First-principles data

We ran PET-MAD-S 1.6+D3(BJ) (machine-learned potential) on CsCdInCl6 (P312) (remark: without LO-TO splitting) and found that its highest zone-center phonon frequency is 275 cm-1.